Simulation summary

DFT (r2SCAN) run on MoP (P-6m2), freestanding (0001) thin film (t = 1.11 nm), thickness 7 atomic layers, two Mo-terminated surfaces, plus an ordered top-side Cl adlayer, areal density 5.5 at./nm² (remark: not checked against measurements; the adsorbed atoms are so close that they probably repel and overlap) finished: [E(slab + n Cl) − E(slab) − (n/2) E(Cl2)]/n without ZPE = -3.25 eV
PBEsol on rescaled r2SCAN geometries run on TiSi2 (Fddd), freestanding (001) thin film (t = 1.07 nm), a < b < c, 5 atomic layers thick, ordered Cl adlayer on the top surface at 5.1 atoms/nm² (remark: not checked against measurements) finished: [E(slab + n Cl) − E(slab) − (n/2) E(Cl2)]/n without ZPE = -2.58 eV